Calculated properties

Task: estimate the DD-RSH-CAM result for a W atom occupying a Cd lattice site in wurtzite cadmium sulphide (remark: spin-orbit coupling matters here, and is left out; less sure for a partly filled d or f shell).
Answer: transition level above valence band (+3/+2) 0.36 eV, transition level below conduction band (+3/+2) 2.45 eV, transition level above valence band (+2/+1) 2.06 eV and transition level below conduction band (+2/+1) 0.75 eV

Q: What does harmonic transition-state theory on rev-vdW-DF2 give for SiHCl* → SiCl* + H* on W(110) (remark: this method missed its lab check on barriers)?
A: The log10 of the forward rate constant in s⁻¹ (200 °C) is 13.0, the log10 of the forward rate constant in s⁻¹ (300 °C) is 13.0, the log10 of the forward rate constant in s⁻¹ (400 °C) is 13.1 and the log10 of the backward rate constant in s⁻¹ (300 °C, per site at unit coverages) is 9.0.

Task: estimate the rev-vdW-DF2 result for Mo(CO)6 on clean Pt(111) (coverage 0.94 per nm², intact) (remark: at best metastable, as a reacted form is lower in r2SCAN+rVV10).
Answer: shortest bond from adsorbate C to surface Pt 1.96 Å

Q: What does a mean-field microkinetic model on rev-vdW-DF2 (worse than guessing on published processes) give for the Ir(Me-amd)(CO)2/O2/NH3 thermal ALD process for Ir on Ir(111) (doses: 10 Pa for 2 s then 100 Pa for 10 s then 100 Pa for 10 s, with 5 s purges, Me-amd: N,N'-dimethylacetamidinate) (remark: this model missed its lab check; the model has no sink for the precursor's carbon, so any that stays limits growth; rests on which adsorbates are assumed to crowd each other; the precursor may go on decomposing, so the real window may end far lower; the film may be impure; by-products leave only because the model's crowding weakens their binding)?
A: The lowest temperature of the ALD window (scanned from 50 to 400 °C) is 225 °C.

Task: estimate the r2SCAN + T-matrix and Boltzmann transport result for F on N's site in wurtzite GaN [P63mc] (neutral, F relaxed off the site, like an interstitial beside a vacancy, 1e20 defects/cm³) (remark: this method missed its lab check; rough, as an atom is too loosely held to be harmonic).
Answer: mean phonon-defect scattering rate from the force-constant change alone (1 THz) 0.65 ns⁻¹, mean phonon-defect scattering rate from the force-constant change alone (1.5 THz) 6.7 ns⁻¹, mean phonon-defect scattering rate from the force-constant change alone (2 THz) 140 ns⁻¹, mean phonon-defect scattering rate from the force-constant change alone (3 THz) 100 ns⁻¹, mean phonon-defect scattering rate from the force-constant change alone (4 THz) 57 ns⁻¹ and mean phonon-defect scattering rate from the force-constant change alone (6 THz) 67 ns⁻¹

Q: What does LDA give for TiO2 anatase ((112) film at +3% biaxial strain, space group C2/c) (remark: not checked against measurements)?
A: The strain energy relative to the stress-free cell is 42.7 meV per formula unit and the mean in-plane stress (positive if tensile) is 6.8 GPa.

Q: What does ωB97X-D3(BJ) give for gaseous GeClBr⁻ (doublet, anion of: bromochlorogermylene)?
A: The Ge-Cl distance is 2.306 Å, the Ge-Br distance is 2.475 Å and the Br-Ge-Cl angle is 98 degrees.

Q: What does r2SCAN give for a Si atom occupying an Al lattice site next to a Mg atom occupying an Al lattice site in w-aluminum nitride (in its lowest form at each charge) (remark: not checked against measurements)?
A: The relaxation volume (charge 0) is 1.0 Å³, the slope of the formation energy with tensile biaxial strain in the (001) plane (charge 0) is -35 meV/%, the slope of the formation energy with tensile strain under uniaxial stress along [100] (charge 0, minimum over orientations) is -22 meV/% and the slope of the formation energy with tensile strain under uniaxial stress along [100] (charge 0, maximum over orientations) is -8 meV/%.